Simulation summary

At the HSE06 hybrid DFT level, hcp Ti (-2.4% biaxial strain in the (10-10) plane) shows a near-Fermi-level density of states (DOS, window half-width ≈ 0.2 eV) of 0.590 states/eV per atom, an average Fermi velocity of 4.222 10⁵ m/s, an E_strain of 13.40 meV per atom and an average in-plane normal stress (+ tensile, − compressive) of -5.553 GPa.
At the HSE06 hybrid DFT level, GaO₂SZr₄ [P6̄m2] (on the lattice of Zr4GaN2S) shows a near-Fermi-level density of states (DOS, window half-width ≈ 0.2 eV) of 0.593 states/eV per atom.
According to r2SCAN meta-GGA, As₂VZr [P6₃mc] (remark: not the ground state) has a near-Fermi-level density of states (DOS, window half-width ≈ 0.2 eV) of 0.587 states/eV per atom, a degree of spin polarisation around EF of 30.74 % and a largest on-site spin moment of 2.176 μB.
According to HSEsol, CuMg₂Ni [P4/mmm] has a near-Fermi-level density of states (DOS, window half-width ≈ 0.2 eV) of 0.353 states/eV per atom and an average Fermi velocity of 8.158 10⁵ m/s.
At the LDA (VWN) level, Au₂IrRu [I4̄m2] shows a near-Fermi-level density of states (DOS, window half-width ≈ 0.2 eV) of 1.270 states/eV per atom and an average Fermi velocity of 2.595 10⁵ m/s.
According to r²SCAN+SOC, ordered Nb₀.₇₅Ta₀.₂₅Mo [P4/mmm] has a near-Fermi-level density of states (DOS, window half-width ≈ 0.2 eV) of 0.570 states/eV per atom.
According to TASK, AsLaSb [P6̄m2] has a near-Fermi-level density of states (DOS, window half-width ≈ 0.2 eV) of 0.535 states/eV per atom.
At the r2SCAN meta-GGA level, NiAs-type AlAs [P6₃/mmc] shows a near-Fermi-level density of states (DOS, window half-width ≈ 0.2 eV) of 0.165 states/eV per atom, an average Fermi velocity of 6.934 10⁵ m/s and a relative energy vs. the sphalerite-type polymorph of 319.3 meV per atom.
At the HSE06 hybrid DFT level, Ge₂Mo₅V [P4̄m2] shows a near-Fermi-level density of states (DOS, window half-width ≈ 0.2 eV) of 0.392 states/eV per atom.
At the r2SCAN meta-GGA level, CuGeNi [Amm2] shows a near-Fermi-level density of states (DOS, window half-width ≈ 0.2 eV) of 0.507 states/eV per atom.
At the r2SCAN meta-GGA level, Cu₅La [F4̄3m] shows a near-Fermi-level density of states (DOS, window half-width ≈ 0.2 eV) of 0.490 states/eV per atom, an intraband plasma frequency ωp (isotropic average) of 3.688 eV and a directionally averaged resistivity–mean free path product of 17.67 10⁻¹⁶ Ω m².
According to DFT-LDA, MoRu₆Ti [P4/mmm] has a near-Fermi-level density of states (DOS, window half-width ≈ 0.2 eV) of 1.160 states/eV per atom.
At the HISS+SOC level, C₂GaHf₄Se [P6̄m2] shows a near-Fermi-level density of states (DOS, window half-width ≈ 0.2 eV) of 0.152 states/eV per atom.
At the HSE06 hybrid DFT level, Ag₄In [C2/m] shows a near-Fermi-level density of states (DOS, window half-width ≈ 0.2 eV) of 0.246 states/eV per atom.
At the HSE06 hybrid DFT level, AuCuSc [Cmcm] shows a near-Fermi-level density of states (DOS, window half-width ≈ 0.2 eV) of 0.388 states/eV per atom.
According to r²SCAN-L, Ag₂CaIn [Fm3̄m] (at 1.5 GPa) has a near-Fermi-level density of states (DOS, window half-width ≈ 0.2 eV) of 0.435 states/eV per atom and an average Fermi velocity of 8.012 10⁵ m/s.